PBEsol run on (0 1 0)-oriented FeCoB2 surface [No. 26], slab thickness = 3.9 Å finished: surface energy per unit area = 3.31 J m-2
PET-OMAD-S (machine-learned potential) run on (1 1 0)-oriented elpasolite-type Cs2AgInF6 surface, slab thickness = 6.4 Å finished: surface energy per unit area = 0.29 J m-2
PET-OMAD-S (machine-learned potential) run on (0 1 0)-oriented RhSi surface [No. 14], slab thickness = 6.9 Å finished: surface energy per unit area = 1.90 J m-2
EAM (force field) run on (0 1 0)-oriented Fe2CoNi surface [No. 8], slab thickness = 3.8 Å finished: surface energy per unit area = 1.95 J m-2
PW91 run on (1 1 0)-oriented ZrTaC2 surface [No. 123], slab thickness = 9.2 Å (remark: doubtful: it includes the strain energy of another functional's geometry) finished: surface energy per unit area = 1.38 J m-2
r²SCAN run on (11-20)-oriented In4AlP2As3 surface [No. 160], slab thickness = 8.5 Å (remark: doubtful: it includes the strain energy of another functional's geometry) finished: surface energy per unit area = 0.60 J m-2
r²SCAN+rVV10 run on (1 0 0)-oriented NbMoAs4 surface [No. 12], slab thickness = 8.4 Å (remark: doubtful: it includes the strain energy of another functional's geometry) finished: surface energy per unit area = 0.60 J m-2
SevenNet-0 (machine-learned potential) run on (0 1 0)-oriented BaZnF4 surface [No. 36], slab thickness = 21.8 Å finished: surface energy per unit area = 0.29 J m-2